First-principles data

formula & space group & case & theory & remark & ΔE_sub [eV] \\
\hline
Cs2ScCl5 & P4/mmm, #123 & Zr incorporated on the Sc sublattice (Zr_{Sc}), substituted fraction x = 1/4 & DFT (PBEsol) & - & 1.93 \\
ZrTi5C6 & C2/m & N substituting for C (site 1 of 2), 1 in 18 & r²SCAN+D3(BJ) & - & -2.30 \\
CoSi4 & P3_121, #152 & Ge incorporated on the Si sublattice (Ge_{Si}) (site 2 of 3), substituted fraction x = 1/24 & DFT (PBEsol) & - & 0.28 \\
β-W & - & substitutional Pb impurity (Pb_{W}) (12-fold site), substituted fraction x = 1/32 & DFT (PBEsol) & - & 3.16 \\
Sr2HgP2 & Cmc2_1, #36 & Sb incorporated on the P sublattice (Sb_{P}) (8-fold site), substituted fraction x = 1/12 & PBEsol+D3 & doubtful: it includes the strain energy of another functional's geometry & 0.42 \\
Pd3Ge4 & R-3m & Zn substituting for Pd (next to 7 Ge and 1 Pd), 1 in 12 & BEEF-vdW & doubtful: it includes the strain energy of another functional's geometry & 1.03 \\
TiS & P6_3/mmc, #194 & vanadium incorporated on the Ti sublattice, substituted fraction x = 1/18 & r²SCAN+SOC & - & 1.19 \\
stibnite Sb2S3 & - & Pb incorporated on the Sb sublattice (Pb_{Sb}) (3-fold site), substituted fraction x = 1/16 & HSE06+D3(BJ) & doubtful: it includes the strain energy of another functional's geometry & 0.44 \\
MgAgZn2 & I4/mmm, #139 & Au incorporated on the Zn sublattice (Au_{Zn}), substituted fraction x = 1/16 & DFT (PBEsol) & - & -0.91 \\
La4Rh & I4_1/amd, #141 & Ca incorporated on the La sublattice (Ca_{La}), substituted fraction x = 1/24 & DFT (PBEsol) & - & 0.16 \\
Ge4Si5C3 & P3m1, #156 & Sb incorporated on the Ge sublattice (Sb_{Ge}) (site 1 of 4), substituted fraction x = 1/12 & DFT (PBEsol) & - & 0.86 \\
Ga5AlP3As3 & P3m1 & Zn substituting for Ga (site 1 of 5), 1 in 15 & PET-OMat-S+D3(BJ) (machine-learned potential) & - & 0.58 \\